Calculated properties

dissociation of adsorbed AlH2 into adsorbed AlH and H on the Al/Ru-terminated RuAl(110) surface
functional: harmonic transition-state theory on rev-vdW-DF2
remark: this method missed its lab check on barriers
base-10 logarithm of the forward reaction rate constant in s⁻¹ at 200 °C: 12.9
base-10 logarithm of the forward reaction rate constant in s⁻¹ at 300 °C: 13.0
base-10 logarithm of the forward reaction rate constant in s⁻¹ at 400 °C: 13.0
base-10 logarithm of the per-site reverse rate constant in s⁻¹ at 300 °C and unit coverages: 11.8

splitting of surface-bound HCHO into surface-bound HCO and H on the molybdenum (110) surface already carrying 2.3 cyclopentadienyl ligands per square nanometer, simulation cell of 1.75 nm² in the surface plane
functional: harmonic transition-state theory on r2SCAN+rVV10//rev-vdW-DF2
remark: the same calculation in rev-vdW-DF2 missed its lab check on clean surfaces' barriers
base-10 logarithm of the forward reaction rate constant in s⁻¹ at 200 °C: 9.9
base-10 logarithm of the forward reaction rate constant in s⁻¹ at 300 °C: 10.5
base-10 logarithm of the forward reaction rate constant in s⁻¹ at 400 °C: 10.9
base-10 logarithm of the per-site reverse rate constant in s⁻¹ at 300 °C and unit coverages: 5.2

the reaction chd* → cyclo[CH2CHCHCHCHCH]* + H* on Rh(111) precovered with 3.0 CH2CHCH2 per nm², 1.01 nm² cell, chd: 1,3-cyclohexadiene
functional: harmonic transition-state theory on optB88-vdW//rev-vdW-DF2
remark: the same calculation in rev-vdW-DF2 missed its lab check on clean surfaces' barriers; the layer rearranges into a higher form than its reference, and a lower one may exist; the barrier may be too high, as the path starts above the reactants' lowest state; may be too fast, as any rise to the separated fragments isn't counted
base-10 logarithm of the forward reaction rate constant in s⁻¹ at 200 °C: 9.8
base-10 logarithm of the forward reaction rate constant in s⁻¹ at 300 °C: 10.4
base-10 logarithm of the forward reaction rate constant in s⁻¹ at 400 °C: 10.8

reaction Ru(C2H5)Cp(CO)2* → Ru(C2H5)(CO)2* + (Cp)* on Ru(0001) precovered with 1.9 (Cp) per nm², simulation cell of 1.59 nm² in the surface plane
functional: harmonic transition-state theory on rev-vdW-DF2
remark: this method missed its lab check on clean surfaces' barriers; DFT didn't follow the whole path; may be too fast, as any rise to the separated fragments isn't counted
base-10 logarithm of the forward reaction rate constant in s⁻¹ at 200 °C: 4.3
base-10 logarithm of the forward reaction rate constant in s⁻¹ at 300 °C: 5.8
base-10 logarithm of the forward reaction rate constant in s⁻¹ at 400 °C: 6.9
log10 of the reactive uptake coefficient at 300 °C, excluding site blocking by the layer: 0.0

Si3H8* → SiH3SiH2SiH2* + H* on the Si-terminated tetragonal MoSi2(112) surface with 9.7 CO/nm² preadsorbed, simulation cell of 1.24 nm² in the surface plane
functional: harmonic transition-state theory on RPBE//rev-vdW-DF2
remark: the surface itself rearranges; the layer rearranges into a lower form than its reference; the layer has a lower arrangement that the search missed; counts from the reactant's rearranged layer; the top may be too high, as its layer is in a higher form than the reactant's; may include a further rebuilding of the surface; the reactant is unbound in this method, so this means little
base-10 logarithm of the forward reaction rate constant in s⁻¹ at 200 °C: -6.3
base-10 logarithm of the forward reaction rate constant in s⁻¹ at 300 °C: -3.0
base-10 logarithm of the forward reaction rate constant in s⁻¹ at 400 °C: -0.7

elementary step Ni(CO)* → Ni* + CO* on the Al-terminated Ni2Al3(10-11) slab
functional: harmonic transition-state theory on rev-vdW-DF2
remark: this method missed its lab check on barriers
base-10 logarithm of the forward reaction rate constant in s⁻¹ at 200 °C: 2.9
base-10 logarithm of the forward reaction rate constant in s⁻¹ at 300 °C: 4.6
base-10 logarithm of the forward reaction rate constant in s⁻¹ at 400 °C: 5.8
base-10 logarithm of the per-site reverse rate constant in s⁻¹ at 300 °C and unit coverages: 9.9

splitting of surface-bound CH3OH into surface-bound CH3O and H on the iridium (211) surface already carrying 1.6 cyclopentadienyl ligands per square nanometer, simulation cell of 1.82 nm² in the surface plane
functional: harmonic transition-state theory on optB88-vdW//rev-vdW-DF2
remark: the same calculation in rev-vdW-DF2 missed its lab check on clean surfaces' barriers
base-10 logarithm of the forward reaction rate constant in s⁻¹ at 200 °C: 9.2
base-10 logarithm of the forward reaction rate constant in s⁻¹ at 300 °C: 9.9
base-10 logarithm of the forward reaction rate constant in s⁻¹ at 400 °C: 10.3
base-10 logarithm of the per-site reverse rate constant in s⁻¹ at 300 °C and unit coverages: 2.8

the reaction Si3H8* → SiH3SiH2* + SiH3* on Ru/Si-terminated CsCl-type RuSi(110) precovered with 7.2 Cl per nm², 0.97 nm² cell
functional: harmonic transition-state theory on rev-vdW-DF2
remark: this method missed its lab check on clean surfaces' barriers; the surface itself rearranges; the layer rearranges into a higher form than its reference, and a lower one may exist; it may split as it lands; only an estimate, as no saddle converged
base-10 logarithm of the forward reaction rate constant in s⁻¹ at 200 °C: 4.9
base-10 logarithm of the forward reaction rate constant in s⁻¹ at 300 °C: 6.2
base-10 logarithm of the forward reaction rate constant in s⁻¹ at 400 °C: 7.2